DFT results

The H_i–Vac_C complex in 3C-SiC (space group F-43m, No. 216) (global-minimum configuration found for each charge state) was studied in DD-r2SCAN (remark: not checked against measurements), where its algebraically smallest eigenvalue of Pij, the elastic dipole tensor, in the +1 charge state with EF at the valence-band edge (positive if the crystal expands) equals -7.8 eV, its intermediate principal component of the defect elastic dipole in charge state +1, Fermi energy at the valence-band maximum, positive for a defect that expands the host equals -1.0 eV and its maximum eigenvalue of the elastic dipole tensor Pij for q = +1 and EF = E_VBM (positive = expansive) equals 13.1 eV. Within HSE06 hybrid DFT, the Vac_O–Vac_O complex in ferroelectric orthorhombic HfO2 (global-minimum configuration found for each charge state) (remark: not checked against measurements) is found to have an algebraically smallest eigenvalue of Pij, the elastic dipole tensor, in the -4 charge state with EF at the valence-band edge (positive if the crystal expands) of -5.7 eV, an intermediate principal component of the defect elastic dipole in charge state -4, Fermi energy at the valence-band maximum, positive for a defect that expands the host of 14.8 eV and a maximum eigenvalue of the elastic dipole tensor Pij for q = -4 and EF = E_VBM (positive = expansive) of 16.0 eV. The Li_i–Zn_Si complex in c-Si (global-minimum configuration found for each charge state) was studied in HSE06 hybrid DFT, where its algebraically smallest eigenvalue of Pij, the elastic dipole tensor, in the 0 charge state (positive if the crystal expands) equals 0.1 eV, its intermediate eigenvalue of the elastic dipole tensor in charge state 0 (positive for lattice expansion) equals 6.9 eV and its elastic dipole tensor, max. principal value (q = 0, > 0 for expansion) equals 8.3 eV. Within r2SCAN meta-GGA, B_i in bixbyite In2O3 (space group Ia-3, No. 206) (minimum-energy geometry along the jump path) (remark: a rival form or path lies close; not checked against measurements) is found to have an algebraically smallest eigenvalue of Pij, the elastic dipole tensor, in the +3 charge state with EF at the valence-band edge (positive if the crystal expands) of 14.6 eV, an intermediate principal component of the defect elastic dipole in charge state +3, Fermi energy at the valence-band maximum, positive for a defect that expands the host of 15.7 eV and a maximum eigenvalue of the elastic dipole tensor Pij for q = +3 and EF = E_VBM (positive = expansive) of 20.2 eV. Within HSE06 hybrid DFT, O_i in β-Ga2O3 (global-minimum configuration found for each charge state) (remark: the supercell may bias an open shell's anisotropy; not checked against measurements) is found to have an algebraically smallest eigenvalue of Pij, the elastic dipole tensor, in the +1 charge state with EF at the valence-band edge (positive if the crystal expands) of 7.6 eV, an intermediate principal component of the defect elastic dipole in charge state +1, Fermi energy at the valence-band maximum, positive for a defect that expands the host of 10.3 eV and a maximum eigenvalue of the elastic dipole tensor Pij for q = +1 and EF = E_VBM (positive = expansive) of 14.9 eV. Within HSE06 hybrid DFT, the C_N–B_Al complex in w-AlN (global-minimum configuration found for each charge state) (remark: not checked against measurements) is found to have an algebraically smallest eigenvalue of Pij, the elastic dipole tensor, in the +2 charge state with EF at the valence-band edge (positive if the crystal expands) of -15.1 eV, an intermediate principal component of the defect elastic dipole in charge state +2, Fermi energy at the valence-band maximum, positive for a defect that expands the host of -10.2 eV and a maximum eigenvalue of the elastic dipole tensor Pij for q = +2 and EF = E_VBM (positive = expansive) of 19.6 eV. Within HSE06 hybrid DFT, Au_Al in α-Al2O3 (space group R-3c, No. 167) (global-minimum configuration found for each charge state) (remark: the supercell may bias an open shell's anisotropy; not checked against measurements) is found to have an algebraically smallest eigenvalue of Pij, the elastic dipole tensor, in the 0 charge state (positive if the crystal expands) of 16.0 eV, an intermediate eigenvalue of the elastic dipole tensor in charge state 0 (positive for lattice expansion) of 18.4 eV and an elastic dipole tensor, max. principal value (q = 0, > 0 for expansion) of 18.4 eV. The Vac_O–N_O complex in ordered Hf0.5Zr0.5O2 (space group Pc, No. 7) (ordered alloy, lowest-energy configuration for each charge state) was studied in r2SCAN meta-GGA (remark: not checked against measurements), where its algebraically smallest eigenvalue of Pij, the elastic dipole tensor, in the +1 charge state with EF at the valence-band edge (positive if the crystal expands) equals -4.4 eV, its intermediate principal component of the defect elastic dipole in charge state +1, Fermi energy at the valence-band maximum, positive for a defect that expands the host equals 3.7 eV and its maximum eigenvalue of the elastic dipole tensor Pij for q = +1 and EF = E_VBM (positive = expansive) equals 7.3 eV.